formula  space group  method  g(E$_F$) [per eV per atom]
Tm$_5$Sb$_3$  P6$_3$/mcm  r²SCAN+rVV10  0.67
Ga$_3$Pd$_2$Ce  P6/mmm  r²SCAN  0.53
Al$_8$Fe$_4$Yb  I4/mmm  r²SCAN  0.54
GaZn$_7$Sr$_2$  P$\bar{4}$m2  r²SCAN  0.44